| Formula | Space group | Case | Theory | Remark | Result |
|---|---|---|---|---|---|
| Sr4RuGaO8 | Cmmm | neutral O vacancy (next to 1 Ga), 28-atom cell | HSE12s | not the ground state; doubtful | computed largest spacing between adjacent energy levels near the Fermi level 2.098 eV |
| indium gallium aluminum phosphide (In2Ga5AlP8) | P3m1 | - | r2SCAN meta-GGA | - | computed largest spacing between adjacent energy levels near the Fermi level 1.108 eV; computed gap between the highest occupied and lowest unoccupied levels 1.108 eV |